First-principles data

Co3Ir2Si10 (C2/m, monoclinic) by DFT (PBE) (remark: doubtful: it includes the strain energy of another functional's geometry) -> ΔH_f -0.46 eV atom⁻¹
ordered Zr0.5Ti0.5Si (Pmmm, orthorhombic) by DFT (LDA) -> ΔH_f -0.60 eV atom⁻¹
AgH2Zn (P4/mmm, tetragonal) by PET-OMAD-S (machine-learned potential) -> ΔH_f 0.47 eV atom⁻¹
TlLiTi4O8 (F-43m) by RPBE (remark: doubtful: it includes the strain energy of another functional's geometry) -> ΔH_f -2.43 eV atom⁻¹
O2Sc2Te (I4/mmm, tetragonal) by DFT (PBEsol) -> ΔH_f -2.84 eV atom⁻¹
Al2PAs (R-3m) by SevenNet-l3i5 (machine-learned potential) -> ΔH_f -0.28 eV atom⁻¹
GeMg4O8Si (P3m1, trigonal) by DFT (LDA) (remark: doubtful: it includes the strain energy of another functional's geometry) -> ΔH_f -2.91 eV atom⁻¹
Au2MgGeS4 (I-42m) by MACE-MPA-0 (machine-learned potential) -> ΔH_f -0.38 eV atom⁻¹